Simulation summary

* HfNb2Ga2 [P4/mbm]: DFT (r2SCAN) plasma frequency 4.02 eV, rms Fermi velocity 4.18 ×10⁵ m/s, resistivity times mean free path 13.4 ×10⁻¹⁶ Ω m², lowest plasma frequency 3.03 eV, highest plasma frequency 5.48 eV, resistivity times mean free path along best axis 7.48 ×10⁻¹⁶ Ω m²
* B2 HfRh: DFT (r2SCAN) plasma frequency 7.14 eV, rms Fermi velocity 6.22 ×10⁵ m/s, resistivity times mean free path 6.24 ×10⁻¹⁶ Ω m²
* ZnZr5 [Cmmm]: DFT (r2SCAN) plasma frequency 2.85 eV, rms Fermi velocity 2.80 ×10⁵ m/s, resistivity times mean free path 18.1 ×10⁻¹⁶ Ω m², lowest plasma frequency 2.72 eV, highest plasma frequency 3.08 eV, resistivity times mean free path along best axis 16.6 ×10⁻¹⁶ Ω m²
* Hf2Cu3 [I4/mmm]: DFT (r2SCAN) plasma frequency 2.95 eV, rms Fermi velocity 3.33 ×10⁵ m/s, resistivity times mean free path 20.4 ×10⁻¹⁶ Ω m², lowest plasma frequency 2.05 eV, highest plasma frequency 3.31 eV, resistivity times mean free path along best axis 16.4 ×10⁻¹⁶ Ω m²
* Y3C [R-3m]: DFT (r2SCAN) plasma frequency 1.27 eV, rms Fermi velocity 1.95 ×10⁵ m/s, resistivity times mean free path 65.8 ×10⁻¹⁶ Ω m², lowest plasma frequency 1.14 eV, highest plasma frequency 1.50 eV, resistivity times mean free path along best axis 49.4 ×10⁻¹⁶ Ω m²
* Ga3La2SiZn4 [P-4m2]: DFT (r2SCAN) plasma frequency 3.83 eV, rms Fermi velocity 6.19 ×10⁵ m/s, resistivity times mean free path 22.4 ×10⁻¹⁶ Ω m², lowest plasma frequency 3.10 eV, highest plasma frequency 4.14 eV, resistivity times mean free path along best axis 19.7 ×10⁻¹⁶ Ω m²
* Au2PtSn3 [R-3c]: DFT (r2SCAN) plasma frequency 5.92 eV, rms Fermi velocity 9.67 ×10⁵ m/s, resistivity times mean free path 14.4 ×10⁻¹⁶ Ω m², lowest plasma frequency 5.76 eV, highest plasma frequency 5.99 eV, resistivity times mean free path along best axis 14.2 ×10⁻¹⁶ Ω m²
* Ga4LaSc3 [Pmma]: DFT (r2SCAN) plasma frequency 3.09 eV, rms Fermi velocity 3.55 ×10⁵ m/s, resistivity times mean free path 22.0 ×10⁻¹⁶ Ω m², lowest plasma frequency 2.95 eV, highest plasma frequency 3.20 eV, resistivity times mean free path along best axis 20.1 ×10⁻¹⁶ Ω m²
* Sc7Pt2S2 [Imm2]: DFT (r2SCAN) plasma frequency 2.12 eV, rms Fermi velocity 2.15 ×10⁵ m/s, resistivity times mean free path 24.9 ×10⁻¹⁶ Ω m², lowest plasma frequency 0.88 eV, highest plasma frequency 3.34 eV, resistivity times mean free path along best axis 10.5 ×10⁻¹⁶ Ω m²
* Ag10BaGa2 [Fmmm]: DFT (r2SCAN) plasma frequency 4.83 eV, rms Fermi velocity 7.79 ×10⁵ m/s, resistivity times mean free path 17.3 ×10⁻¹⁶ Ω m², lowest plasma frequency 4.14 eV, highest plasma frequency 5.20 eV, resistivity times mean free path along best axis 15.0 ×10⁻¹⁶ Ω m²
* Ca2MgPt2 [C2/c]: DFT (r2SCAN) plasma frequency 3.43 eV, rms Fermi velocity 5.37 ×10⁵ m/s, resistivity times mean free path 23.8 ×10⁻¹⁶ Ω m², lowest plasma frequency 2.58 eV, highest plasma frequency 3.97 eV, resistivity times mean free path along best axis 18.3 ×10⁻¹⁶ Ω m²
* BaLaZn4 [P6/mmm]: DFT (r2SCAN) plasma frequency 3.73 eV, rms Fermi velocity 3.54 ×10⁵ m/s, resistivity times mean free path 16.4 ×10⁻¹⁶ Ω m², lowest plasma frequency 1.77 eV, highest plasma frequency 4.40 eV, resistivity times mean free path along best axis 12.6 ×10⁻¹⁶ Ω m²
* Zr4AlAs [P4/mcc]: DFT (r2SCAN) plasma frequency 3.02 eV, rms Fermi velocity 3.57 ×10⁵ m/s, resistivity times mean free path 21.8 ×10⁻¹⁶ Ω m², lowest plasma frequency 2.66 eV, highest plasma frequency 3.64 eV, resistivity times mean free path along best axis 18.5 ×10⁻¹⁶ Ω m²
* LaNi2SbSn [P4/nmm]: DFT (r2SCAN) plasma frequency 3.62 eV, rms Fermi velocity 3.68 ×10⁵ m/s, resistivity times mean free path 15.4 ×10⁻¹⁶ Ω m², lowest plasma frequency 2.63 eV, highest plasma frequency 4.02 eV, resistivity times mean free path along best axis 12.9 ×10⁻¹⁶ Ω m²
* AuMgPd3 [C2/c]: DFT (r2SCAN) plasma frequency 4.59 eV, rms Fermi velocity 5.94 ×10⁵ m/s, resistivity times mean free path 15.2 ×10⁻¹⁶ Ω m², lowest plasma frequency 3.69 eV, highest plasma frequency 5.44 eV, resistivity times mean free path along best axis 11.5 ×10⁻¹⁶ Ω m²
* Ba2LaNb5O15 [P4/mbm]: DFT (r2SCAN) plasma frequency 2.62 eV, rms Fermi velocity 4.79 ×10⁵ m/s, resistivity times mean free path 35.5 ×10⁻¹⁶ Ω m², lowest plasma frequency 1.51 eV, highest plasma frequency 4.00 eV, resistivity times mean free path along best axis 16.1 ×10⁻¹⁶ Ω m²
* Mn3S6Ti [R3]: DFT (r2SCAN) plasma frequency 0.97 eV, rms Fermi velocity 1.68 ×10⁵ m/s, resistivity times mean free path 96.7 ×10⁻¹⁶ Ω m², lowest plasma frequency 0.91 eV, highest plasma frequency 1.08 eV, resistivity times mean free path along best axis 80.0 ×10⁻¹⁶ Ω m²
* PdSi3Sr2 [Fmmm]: DFT (r2SCAN) plasma frequency 2.99 eV, rms Fermi velocity 4.69 ×10⁵ m/s, resistivity times mean free path 27.6 ×10⁻¹⁶ Ω m², lowest plasma frequency 1.70 eV, highest plasma frequency 3.61 eV, resistivity times mean free path along best axis 19.9 ×10⁻¹⁶ Ω m²
* H6Ti5 [Immm]: DFT (r2SCAN) plasma frequency 2.75 eV, rms Fermi velocity 2.53 ×10⁵ m/s, resistivity times mean free path 17.8 ×10⁻¹⁶ Ω m², lowest plasma frequency 1.84 eV, highest plasma frequency 3.47 eV, resistivity times mean free path along best axis 11.6 ×10⁻¹⁶ Ω m²
* Y4TiRh5 [P4/mmm]: DFT (r2SCAN) plasma frequency 3.86 eV, rms Fermi velocity 4.38 ×10⁵ m/s, resistivity times mean free path 15.8 ×10⁻¹⁶ Ω m², lowest plasma frequency 3.72 eV, highest plasma frequency 4.12 eV, resistivity times mean free path along best axis 13.2 ×10⁻¹⁶ Ω m²
* ordered Hf0.5Ti0.5As0.5P0.5 [P-6m2]: DFT (r2SCAN) plasma frequency 2.55 eV, rms Fermi velocity 3.67 ×10⁵ m/s, resistivity times mean free path 30.1 ×10⁻¹⁶ Ω m², lowest plasma frequency 1.92 eV, highest plasma frequency 2.82 eV, resistivity times mean free path along best axis 25.7 ×10⁻¹⁶ Ω m²
* Ir2Te2Zr7 [Imm2]: DFT (r2SCAN) plasma frequency 2.92 eV, rms Fermi velocity 2.84 ×10⁵ m/s, resistivity times mean free path 17.1 ×10⁻¹⁶ Ω m², lowest plasma frequency 1.72 eV, highest plasma frequency 4.39 eV, resistivity times mean free path along best axis 7.93 ×10⁻¹⁶ Ω m²
* BaIn2Mg5 [Immm]: DFT (r2SCAN) plasma frequency 4.18 eV, rms Fermi velocity 7.09 ×10⁵ m/s, resistivity times mean free path 20.8 ×10⁻¹⁶ Ω m², lowest plasma frequency 4.04 eV, highest plasma frequency 4.26 eV, resistivity times mean free path along best axis 19.9 ×10⁻¹⁶ Ω m²
* YbAmO4 [R-3m]: DFT (r2SCAN) plasma frequency 1.70 eV, rms Fermi velocity 2.25 ×10⁵ m/s, resistivity times mean free path 40.0 ×10⁻¹⁶ Ω m², lowest plasma frequency 0.44 eV, highest plasma frequency 2.06 eV, resistivity times mean free path along best axis 27.3 ×10⁻¹⁶ Ω m²